* MnAl2Te4 (I-42m): r2SCAN+rVV10 shear modulus 17.5 GPa, Young's modulus 44.9 GPa, Poisson ratio 0.28, density 4.70 g/cm³, hydrostatic bulk modulus 34.2 GPa, universal anisotropy index 1.2
* Mg3Zn8Al (R3m): DFT-r2SCAN shear modulus 24.3 GPa, Young's modulus 65.7 GPa, Poisson ratio 0.36, density 5.44 g/cm³, hydrostatic bulk modulus 75.8 GPa, universal anisotropy index 0.58
* CaMg2SbAs (P3m1): r2SCAN+rVV10 shear modulus 34.4 GPa, Young's modulus 83.9 GPa, Poisson ratio 0.22, density 3.71 g/cm³, hydrostatic bulk modulus 49.3 GPa, universal anisotropy index 0.06
* C6H10CoO6 (C2/c): r2SCAN+U+rVV10 shear modulus 15.6 GPa, Young's modulus 41.1 GPa, Poisson ratio 0.31, density 1.98 g/cm³, hydrostatic bulk modulus 33.3 GPa, universal anisotropy index 1.9
* Pr3OsI3 (P21/m): r2SCAN+rVV10 shear modulus 16.4 GPa, Young's modulus 41.1 GPa, Poisson ratio 0.25, density 6.64 g/cm³, hydrostatic bulk modulus 27.2 GPa, universal anisotropy index 0.51
* SrMg2Ga6 (Immm): DFT-r2SCAN shear modulus 36.5 GPa, Young's modulus 89.5 GPa, Poisson ratio 0.23, density 4.90 g/cm³, hydrostatic bulk modulus 53.8 GPa, universal anisotropy index 0.32
* Li3TaO4 (P2/c): DFT-r2SCAN shear modulus 61.5 GPa, Young's modulus 153 GPa, Poisson ratio 0.25, density 5.92 g/cm³, hydrostatic bulk modulus 99.9 GPa, universal anisotropy index 1.7
* C7H4N3OTl (P-1): r2SCAN+rVV10 shear modulus 5.8 GPa, Young's modulus 15.6 GPa, Poisson ratio 0.34, density 3.13 g/cm³, hydrostatic bulk modulus 15.2 GPa, universal anisotropy index 4.6